## O solute atom at a CSL interface of Cu(111) and W(110), one solute atom per 1.11 nm², matched at 10:8 surface cells, rotated by 5.3°, W strained by -0.3% and -2.3%
RPBE results
remark: not checked against measurements; an idealized interface, with no sites tried inside the W
segregation energy at the most stable site, relative to an interstitial site in bulk Cu (negative = favorable segregation): -1.56 eV